Computed values

Crystal	Space group	System	Method	Remark	Result
Cs2MgBrCl3	Immm	-	revPBE0	-	calculated E_g 6.33 eV
Sc4Pt2PdAg	R-3m	neutral Sc vacancy (V_Sc) (8-fold site), 32-atom cell, μ_i = μ_i(pure element)	DFT (PBEsol)	-	defect formation energy 2.10 eV
Ba2SrCl6	Immm	(110) surface, 8.2 Å film	optB86b-vdW	-	ionisation energy 7.21 eV
Ir2Rh	I41/amd	(001) surface, 22.9 Å film	optB86b-vdW	-	calculated E_g 0.00 eV
Ba2MgP2	Ibam	-	r2SCAN+D3(BJ)-ATM	-	calculated widest band gap in the vicinity of the Fermi level 0.905 eV; calculated HOMO-LUMO energy gap ΔE_HL 0.905 eV
Ti2VAu	P42/mmc	W atom occupying a Ti lattice site (W_Ti), on 1 of 16 sublattice sites	r2SCAN+rVV10	doubtful: it includes the strain energy of another functional's geometry	substitution energy 0.90 eV
LaVOSe2	C2/m	(0 1 0) slab, 3.9 Å slab	DFT (PBEsol)	-	E_surf 0.51 J/m2
PdAgCu4Sn2	Pm	neutral Cu vacancy (V_Cu) (site 3 of 4), 32-atom host supercell	r2SCAN+SOC	-	density of states within about 0.4 eV of the Fermi energy 0.313 states/eV per atom
Hg5ZnTe6	P3m1	-	HSE06 hybrid DFT	-	calculated HOMO-LUMO energy gap ΔE_HL 0.124 eV
Pt3AuZn4	P4/mmm	(1 1 0) slab, 10.1 Å slab	HISS	doubtful: it includes the strain energy of another functional's geometry	E_surf 1.64 J/m2
Hf2WAl2Ga	C2/m	-	MACE-MPA-0 (machine-learned potential)	-	speed of sound (shear waves, polycrystal) 2.752 km s⁻¹; Θ_D (elastic) 353.9 K
Cs4HgP2	R-3m	-	HSE06 hybrid DFT	-	calculated widest band gap in the vicinity of the Fermi level 1.387 eV; calculated HOMO-LUMO energy gap ΔE_HL 1.387 eV
MgMnZn4Se6	P-6	-	SevenNet-0 (machine-learned potential)	-	highest Γ-point phonon frequency of the simulation cell 266.8 cm⁻¹
Si4C3Ge	Pmn21	neutral Si vacancy (next to 3 C), 32-atom cell, from the pure elements	optB88-vdW	doubtful: it includes the strain energy of another functional's geometry	defect formation energy 0.41 eV
In2Ga4As3Sb3	P31m	(10-10) slab, 12.7 Å slab	DFT (PBEsol)	-	E_surf 0.48 J/m2
MgCdZn4O6	P3	neutral Cd on the Zn site (Cd_Zn) (site 2 of 2), 36-atom cell, μ_i = μ_i(pure element)	DFT (PBEsol)	-	defect formation energy 1.30 eV
Ta7Ir	Pm-3	neutral Ir vacancy, 32-atom cell	HSE06 hybrid DFT	-	density of states within about 0.4 eV of the Fermi energy 0.703 states/eV per atom
RbCrC2O6	R-3	-	CAM-B3LYP	-	calculated widest band gap in the vicinity of the Fermi level 8.102 eV; calculated HOMO-LUMO energy gap ΔE_HL 8.102 eV; largest on-site spin moment 2.844 μ_B
Pd3In	Pm-3m	Pt substituting for In, 25% Pt	WC	-	density of states within about 0.4 eV of the Fermi energy 0.929 states/eV per atom
HfMnIr2	Fm-3m	(1 1 0) slab, 8.9 Å slab	r2SCAN meta-GGA	-	E_surf 2.24 J/m2
Y4ZnN3	P63/mmc	neutral N vacancy (V_N) (site 1 of 2), 48-atom cell, μ_i = μ_i(pure element)	r2SCAN meta-GGA	-	defect formation energy 4.12 eV
TiMoC2	R-3m	(10-10) slab, 3.5 Å slab	DFT (PBEsol)	-	density of states within about 0.2 eV of the Fermi energy 0.606 states/eV per atom
Fe6GaGe	P-6m2	neutral Fe vacancy (site 2 of 2), 24-atom cell, from the pure elements	HSE06 hybrid DFT	doubtful: it includes the strain energy of another functional's geometry	defect formation energy 0.51 eV
W2CoNi	C2/m	-	PBEsol+DMFT	-	highest long-lived on-site d-electron moment in the paramagnetic (PM) phase 0.419 μ_B; max. d-shell μ_inst 1.519 μ_B; quasiparticle mass enhancement 1.454
ditantalum pentoxide	Cmmm	Y atom occupying a Ta lattice site (Y_Ta), on 1 of 8 sublattice sites	r2SCAN+D3(BJ)-ATM	-	substitution energy 3.54 eV
CoPd	P3m1	Ir atom occupying a Co lattice site (Ir_Co) (site 3 of 3), dopant: Ir, 16.7%	HSE06 hybrid DFT	doubtful: the run may have ended in a false, metastable or unconverged electronic or spin state	density of states within about 0.4 eV of the Fermi energy 0.484 states/eV per atom; spin polarisation in the vicinity of the Fermi level -49.06 %; total spin moment per cell 13.22 μ_B; largest on-site spin moment 2.353 μ_B
Nb2VB6	R-3m	-	DFT-LDA	doubtful: it includes the strain energy of another functional's geometry	energy relative to the composition-weighted average of VB2 and NbB2 in their P6/mmm forms 34.77 meV atom⁻¹
FeCoPt2	I4/mmm	-	r2SCAN meta-GGA	-	density of states within about 0.2 eV of the Fermi energy 0.425 states/eV per atom; mean Fermi speed 5.705 10⁵ m/s; spin polarisation in the vicinity of the Fermi level -30.41 %; largest on-site spin moment 3.284 μ_B
silicon monotelluride	Cmc21	-	HSE06+D3	-	calculated E_g^dir 1.111 eV
Sn4MgZnO6	Pm	-	HSE06 hybrid DFT	-	volume per atom 19.6 Å^3/atom
ThNAt	P4/nmm	neutral H interstitial defect (H_i), 24-atom cell, μ_i = μ_i(pure element)	r2SCAN+D3(BJ)	-	defect formation energy 1.95 eV
BaSr4InAl5	P-6m2	Mg atom occupying an Al lattice site (Mg_Al) (3-fold site), on 1 of 20 sublattice sites	DFT (PBEsol)	-	substitution energy 0.49 eV